Simulation summary

orthorhombic NiGe [Pnma], (001) surface, 8.6 Å film by PBEsol → work function φ 4.56 eV